Computed values

crystal & space group & experiment & method & remark & ΔH_f [eV/atom] \\
\hline
tetragonal lanthanum zirconium lead oxide La4ZrPb3O4 & I4mm & - & HSE06 & - & -2.13 \\
orthorhombic Ca-Pd-Au compound CaPdAu & Imma & - & optPBE-vdW & doubtful: it includes the strain energy of another functional's geometry & -0.75 \\
ScRhCuZn & F-43m & - & PET-OMAD-S (machine-learned potential) & - & -0.49 \\
rhombohedral Cu-In compound CuIn2 & R-3m & - & HSE06 & - & 0.11 \\
tetragonal Hf-Pd-Ni-Al compound Hf2PdNi3Al2 & P-4m2 & - & optB86b-vdW & - & -0.67 \\
orthorhombic Nb-Mn-V-Pt compound Nb2MnVPt4 & Cmmm & - & HSE06 & - & -0.74 \\
cubic strontium metasilicate & Pm-3m & SrSiO3 (C2/c): formation enthalpy -371.2 kcal/mol (single crystal, 298 K) & MACE-MPA-0 (machine-learned potential) & - & -2.87 \\
tetragonal ordered Cs2S0.5Se0.5 & P4/mmm & - & LAK & - & -1.26 \\
BaCO3 & Imm2 & BaCO3 (witherite, Pnma): formation enthalpy -1213 kJ/mol & AM05 & doubtful: it includes the strain energy of another functional's geometry & -2.24 \\
hexagonal CHfSW & P-6m2 & - & r2SCAN+SOC & - & -0.74 \\
cubic Mn-Co-Pt-Al compound MnCoPtAl & F-43m & - & RPA@PBEsol & doubtful: it includes the strain energy of another functional's geometry & -0.61 \\
cubic Pd-Cu-Al compound PdCuAl2 & Fm-3m & - & vdW-DF2 & - & -0.47 \\